Simulation summary

| Crystal | Symmetry | System | Functional | Remark | E_vac − E_F [eV] |
|---|---|---|---|---|---|
| HfTi2Sb | - | (001) film, about 8 Å thick (on the ordered crystal's own axes), with Nb for the outermost Ti | HSE | - | 4.2 |
| copper aluminum telluride (CuAlTe2) | - | neutral Cu vacancy (V_Cu) in a sheet, calculated in a cell of 36 atoms | LDA | doubtful | 4.8 |
| Pt2Nb3Ti4 | - | (10-10) film, ca. 8 Å thick, in the ordered crystal's own setting | MS1 | - | 3.8 |
| Pt4Ru5(110) surface | I4/mmm | 11.5 Å thick | OFR2 | - | 5.2 |
| TiCoP | Pnma | (010) surface, 3.5 Å film | r2SCAN+rVV10 | - | 4.4 |
| BiLa3Se2(10-10) surface | P-3m1 | 15.2 Å thick | LDA | - | 3.3 |
| SnCu3(11-20) surface | P63/mmc | 8.2 Å thick | r2SCAN+SOC | - | 4.5 |
| Sc4Bi2O | I4/mmm | (100) surface, 10.7 Å film | HISS | - | 3.4 |
| GaZn3Ca(100) surface | I4mm | 4.2 Å thick | r2SCAN+rVV10 | - | 3.6 |
| SrPtIn | P213 | (001) surface, 7.0 Å film | LDA | doubtful | 4.0 |
| GaTi2N(11-20) surface | R3m | 5.9 Å thick | BEEF-vdW | - | 3.5 |
| Mo2NbTi(110) surface | Fm-3m | 8.9 Å thick | GGA-PBEsol | - | 4.5 |
| Zn3Pd2Ti(110) surface | P4mm | 9.0 Å thick | HSE | - | 4.4 |
| CoNb(010) surface | Pnma | 7.9 Å thick | GGA-PBEsol | - | 4.6 |
| HfCu2P2(0001) surface | P-3m1 | 12.1 Å thick | GGA-PBEsol | doubtful | 4.5 |
| Pt2Cu13 | P-1 | (001) surface, 10.9 Å film | r²SCAN | - | 4.7 |
| RuCo2Ni2Al5 | P4mm | (110) surface, 8.2 Å film | HSE | doubtful | 4.9 |
| Co5Ru2 | - | (0001) film, approximately 14 Å thick, {111} in cubic notation | GGA-PBEsol | - | 5.3 |
| LaCo2Ga5 | Immm | (010) surface, 10.2 Å film | BEEF-vdW | - | 4.2 |
| Pd3MgP | - | (010) film, roughly 8 angstroms thick, using the ordered phase's crystallographic axes, outermost magnesium atoms replaced by mercury | HISS+SOC | - | 4.8 |
| ZnRuO4(001) surface | P2/c | 5.0 Å thick | GGA-PBEsol | - | 5.6 |
| CuNiLaSi2(100) surface | I-4m2 | 4.1 Å thick | AM05 | - | 3.2 |
| Zr5S2(001) surface | C2/c | 9.6 Å thick | BEEF-vdW | - | 3.7 |
| Al4CuIr3(110) surface | P4/mmm | 6.3 Å thick | HSE | - | 5.0 |
| Sn2AgAuCo(11-20) surface | P3m1 | 8.7 Å thick | vdW-DF2 | doubtful: the cells may differ in a second way, such as a distortion that only some of them made, so their differences needn't come from the stated change | 4.5 |
| AlCa2Sr(110) surface | P4mm | 5.4 Å thick | rMS-RPBEl | - | 2.6 |
| Al2GdSi2(11-20) surface | P-3m1 | 6.3 Å thick | GGA-PBEsol | - | 4.0 |
| HfRuFeGa | F-43m | (110) surface, 4.3 Å film | GGA-PBEsol | - | 4.1 |
| ScSe5 | Cmcm | sheet, 1 layer | r2SCAN+rVV10+SOC | doubtful | 5.7 |
| Ni4Pd2Co(11-20) surface | R3m | 5.1 Å thick | r²SCAN | - | 4.4 |
| TiIrAu | C2/m | (100) surface, 17.4 Å film | GGA-PBEsol | - | 4.9 |
| CuTiSb(001) surface | I4/mmm | 13.4 Å thick | GGA-PBEsol | - | 3.7 |